First-principles data

formula  symmetry  case  functional  remark  result
orthorhombic W₅MoAlNi  Pmm2  -  DFT-r2SCAN  -  mean distance from Ni to its 12 nearest neighbours 2.755 Å
tetragonal La₄AgGa  P4/mcc  calcium at the lanthanum position (Ca(La)), sublattice concentration 1/16  DFT-r2SCAN  -  substitution energy 0.09 eV
tetragonal CaIn₂Bi  P4/mmm  neutral indium-site vacancy (V(In)), 32-atom supercell, referenced to the pure elements  r²SCAN+D3(BJ)  doubtful  formation energy 0.51 eV
tetragonal LaPtAlSi₂  I4mm  neutral interstitial lanthanum (Laᵢ), 45-atom host supercell  DFT-r2SCAN  -  density of states within about 0.4 eV of the Fermi level 0.345 states/eV per atom
tetragonal Pt₆GaGe  I4̄2m  neutral gallium-on-germanium antisite defect (Ga(Ge)), 32-atom supercell, referenced to the pure elements  DFT-r2SCAN  -  formation energy -0.62 eV
trigonal MoCrC(112̄0) slab  P3m1  t_film = 7.3 Å  DFT-HSE06  -  density of states within about 0.2 eV of the Fermi level 0.556 states/eV per atom
hexagonal Hf₃C₂Sb  P6₃/mmc  neutral antimony-on-hafnium antisite defect (Sb(Hf)) (3-fold site), 48-atom supercell, referenced to the pure elements  DFT-PBEsol  -  formation energy 4.77 eV
orthorhombic Sc₃Ag₂RhGe₃  Amm2  -  SevenNet-l3i5 (machine-learned potential)  -  bulk modulus 110 GPa
orthorhombic SnSi₃CGe₃  Amm2  -  DFT-PBEsol  -  lattice constant a 3.653 Å; lattice constant b 8.222 Å; lattice constant c 9.800 Å; density 4.883 g/cm³; mean distance to the nearest neighbour 2.228 Å; shortest distance between two atoms 1.924 Å
rhombohedral Sc₂AsTe  R3̄m  -  DFT-PBEsol  -  density of states within about 0.4 eV of the Fermi level 0.440 states/eV per atom
tetragonal WVO₄  I4₁md  -  AM05  -  density of states within about 0.4 eV of the Fermi level 0.404 states/eV per atom
orthorhombic Ta₄Pd  Fmmm  -  PET-OMat-S (machine-learned potential)  -  bulk modulus 191 GPa